Computed values

DFT-r2SCAN gives MgTi3Zn6 (P21/m) a dNN(Zn–Zn) of 2.63 Å, a Ti–Zn nearest-neighbor distance of 2.70 Å and a Mg–Zn nearest-neighbor distance of 2.71 Å. DFT-r2SCAN predicts that TiIrSn (F-43m) has an Ir–Sn nearest-neighbor distance of 2.67 Å and a Ti–Ir nearest-neighbor distance of 2.67 Å. DFT-r2SCAN gives La4NiSb (P21/m) a La–Ni nearest-neighbor distance of 2.71 Å and a La–Sb nearest-neighbor distance of 3.32 Å. r²SCAN+rVV10 predicts that Sn3P2Se6 (P-3) has a volume-normalized absorption cross section of a small nanosphere in water (400–700 nm) of 7.8 μm²/μm³ and a volume-normalized absorption cross section of a small nanosphere in water (700–1350 nm) of 2.8 μm²/μm³. r²SCAN+U gives BiCo2BP2O10 (P21/m) a hole effective mass along the b axis of 8.0 mₑ, a hole eff. mass (2° from c) of 10 mₑ and a valence-band hole effective mass at an angle of 2° to the reciprocal axis a* of 13 mₑ. DFT-HSE06 gives Ag3In3SnS8 (R-3m) a theoretical VBM–CBM gap of 0.95 eV. DFT-r2SCAN predicts that Pt3Cu5 (C2/m) has an intensity reflection coefficient at 450 nm of 57 %, an intensity reflection coefficient at 550 nm of 61 %, an intensity reflection coefficient at 633 nm of 64 % and an intensity reflection coefficient at 650 nm of 64 %. DFT-r2SCAN gives K2Zn(SeO4)2·6H2O (P21/c) an energy above the hull (EAH) of 0.0 meV per atom, an atomisation energy per atom of 3.63 eV atom⁻¹ and a density ρ of 2.61 g/cm³.